Ca3PCl3 [Pm-3m, cubic] by r²SCAN (remark: without LO-TO splitting) -> highest phonon wavenumber at q = 0 (without LO–TO splitting) 279 cm-1
In3PTe2 [I4/mmm] by r²SCAN (remark: doubtful: it relaxed to a cell whose proportions differ from the given one's by over 8%) -> V/N 27.8 A^3/atom
ordered Mg0.5Cd0.5S0.5Se0.5 [Pmm2, orthorhombic], under an applied pressure of 1 GPa by r²SCAN (remark: without LO-TO splitting) -> highest phonon wavenumber at q = 0 (without LO–TO splitting) 346 cm-1
Sr2CN2BrI [Cm, monoclinic] by DD-r2SCANH -> calculated Eg^dir 6.730 eV
Au2B [P63/mmc] by r2SCAN+SOC -> V/N 14.4 A^3/atom
Tl2H2I3Br [Fmm2, orthorhombic], (001) in-plane biaxial strain of +1%, no out-of-plane cell relaxation by SCAN+rVV10 -> strain energy per atom 0.612 meV per atom, mean in-plane stress (negative in compression) 0.397 GPa
MgCoNi2C [P4/mmm] by HSE -> calculated energy gap 0.00 eV
Sc2PdAl6 intermetallic [P-3m1, trigonal] by PET-MAD-S 1.6 (machine-learned potential) -> compression modulus 87 GPa
Rb2I2BrCl [P-1], 2 + 2 superlattice by GGA-PBEsol -> formation energy -1.39 eV/atom
Au2CaGeS4 [I222, orthorhombic] by r²SCAN -> theoretical density 5.476 g/cm3, average distance from each atom to its closest neighbor 2.335 angstrom, unit cell dimension a 6.310 angstrom, lattice parameter b 6.980 angstrom, unit-cell parameter c 8.742 angstrom, average nearest-neighbor distance at the 5-coordinate Au site 2.877 angstrom
antiperovskite InLa3O, +0.75% uniaxial strain parallel to [110] by GGA-PBEsol -> DOS within ~0.2 eV of EF 0.622 states/eV per atom, strain energy per atom 0.451 meV per atom, σ (uniaxial, tension positive) 0.742 GPa
NaBa2TaO5 [Immm] by DD-RSH-CAM -> calculated energy gap 5.75 eV